Compound & System & Functional & Remark & Core-level In 3d binding-energy shift (relative to its element's mean in the defect-free film) [eV] \\
\hline
indium gallium oxide (amorphous, 1 In per 1 Ga) & In atom (with a share of the trapped electrons; neighbours O at 2.12, 2.14, 2.20 and 2.25 Å; H at 1.80 Å; nearest metal In at 3.10 Å; 1.8 Å from the defect) at an O vacancy with one H 2.6 Å away (charge -1; as H on metal; the missing O was bonded to 2 In and 1 Ga; the metals nearest to the vacant site are Ga at 1.6 Å, In at 1.9 Å, In at 2.0 Å, Ga at 3.6 Å and In at 3.7 Å) & HSE06 ΔSCF on r2SCAN geometries & not checked against measurements; a learned potential made the glass; metals trap two of the electrons, and in HSE06 such forms are almost never as stable as charge +1; without the cell's charged background, about 0.2 eV higher per unit of positive charge & -0.61 \\